{"compound": "USr2NaF8", "space_group": "I4/mmm", "method": "r2SCAN+U shifted to the HSE06 gap", "calculated blueshift of the absorption onset from the bandgap [eV]": 0.99, "direct optical absorption onset E_onset at 10 μm⁻¹ [eV]": 8.45, "direct optical absorption coefficient α at λ = 589 nm [per μm]": 0.00, "maximum theoretical PV efficiency for a 0.5-micrometer-thick absorber (direct absorption only) [%]": 1.3}
{"compound": "BeAsBr", "space_group": "Cmcm", "method": "r2SCAN+rVV10 shifted to the HSE06 gap", "calculated blueshift of the absorption onset from the bandgap [eV]": 1.61, "direct optical absorption onset E_onset at 10 μm⁻¹ [eV]": 4.34, "direct optical absorption coefficient α at λ = 589 nm [per μm]": 0.00, "maximum theoretical PV efficiency for a 0.5-micrometer-thick absorber (direct absorption only) [%]": 2.3}